DFT results

| Formula | Space group | Theory | Result |
|---|---|---|---|
| tetragonal RhAu<sub>8</sub> | No. 139 | r2SCAN | electrons per atom (filled shells, Rh 4d) 8.6; band centre from the Fermi level (filled shells, Rh 4d) -1.31 eV; electrons per atom (filled shells, Au 5d) 9.7; band centre from the Fermi level (filled shells, Au 5d) -4.16 eV |
| triclinic K<sub>2</sub>CdSb(SH)S<sub>3</sub> | No. 2 | r²SCAN+rVV10 | electrons per atom (filled shells, K 3p) 6.0; band centre from the valence band top (filled shells, K 3p) -12.87 eV; electrons per atom (filled shells, Cd 4d) 10; band centre from the valence band top (filled shells, Cd 4d) -7.45 eV; electrons per atom (filled shells, Sb 5s) 1.7; band centre from the valence band top (filled shells, Sb 5s) -8.10 eV |
| tetragonal V<sub>5</sub>As<sub>4</sub> | No. 87 | r2SCAN | electrons per atom (filled shells, V 3d) 4.0; band centre from the Fermi level (filled shells, V 3d) -1.85 eV; electrons per atom (filled shells, As 4s) 1.6; band centre from the Fermi level (filled shells, As 4s) -11.45 eV; electrons per atom (filled shells, As 4p) 3.6; band centre from the Fermi level (filled shells, As 4p) -3.65 eV |
| rhombohedral Cs<sub>2</sub>Ni<sub>3</sub>PdF<sub>12</sub> | No. 166 | r²SCAN+U | electrons per atom (filled shells, Cs 5p) 6.0; band centre from the valence band top (filled shells, Cs 5p) -6.24 eV; electrons per atom (filled shells, Ni 3d) 8.1; band centre from the valence band top (filled shells, Ni 3d) -2.13 eV; electrons per atom (filled shells, Pd 4d) 7.6; band centre from the valence band top (filled shells, Pd 4d) -4.84 eV |
| cubic MnRuPtAl | No. 216 | r2SCAN | electrons per atom (filled shells, Al 3p) 2.3; band centre from the Fermi level (filled shells, Al 3p) -4.18 eV |
| orthorhombic FrRb<sub>3</sub>I<sub>4</sub> | No. 65 | r²SCAN+rVV10 | electrons per atom (filled shells, Rb 4p) 6.0; band centre from the valence band top (filled shells, Rb 4p) -9.46 eV; electrons per atom (filled shells, I 5p) 5.7; band centre from the valence band top (filled shells, I 5p) -0.43 eV |
| RbNiPuBr6 | P-31c | r²SCAN+U | electrons per atom (filled shells, Rb 4p) 6.0; band centre from the valence band top (filled shells, Rb 4p) -10.08 eV; electrons per atom (filled shells, Ni 3d) 8.3; band centre from the valence band top (filled shells, Ni 3d) -4.01 eV; electrons per atom (filled shells, Pu 6d) 1.8; electrons per atom (filled shells, Pu 5f) 5.2 |
| monoclinic PbB<sub>2</sub>Br<sub>8</sub> | No. 15 | r²SCAN+rVV10 | electrons per atom (filled shells, Pb 6s) 2.0; band centre from the valence band top (filled shells, Pb 6s) -6.67 eV; electrons per atom (filled shells, Pb 6p) 1.3; electrons per atom (filled shells, B 2p) 2.2; electrons per atom (filled shells, Br 4p) 5.2; band centre from the valence band top (filled shells, Br 4p) -1.85 eV |